DFT results

At the r2SCAN+rVV10 level, the (010) face of monoclinic Ag$_2$CdSiS$_3$Se (Cm) (11.7 Å thick film) shows an ionization energy of 6.14 eV.